{"compound": "a-SiO₂ (4.1 OH/nm²)", "system": "reaction O-[C4H12NSi]* + MoO2Br2 → O-MoOBr2(O[C4H12NSi])* at a full inhibitor layer of bis(dimethylamino)dimethylsilane (bound by SiMe2(NMe2)2 + H* → SiC4H12N* + C2H7N; 2.1 per nm²), less one molecule per cell,, 1.45 nm² cell", "method": "optB88-vdW//r2SCAN+rVV10", "remark": "not checked against measurements; an unconfirmed saddle; one patch of a glass that a learned potential made; the reference layer relaxed to a lower form; the slab has a lower form", "ΔE_TS (vs. separated reactants) [eV]": 0.87, "surface reaction barrier starting from the adsorbed state [eV]": 1.64}
{"compound": "Al + Ge system (two neutral atoms in free space)", "system": "lowest electronic state found, spin-unrestricted", "method": "scalar-relativistic r2SCAN", "⟨S**2⟩ at r = 1.8 Å": 0.79, "⟨S**2⟩ at r = 2 Å": 3.75, "⟨S**2⟩ at r = 2.2 Å": 3.75}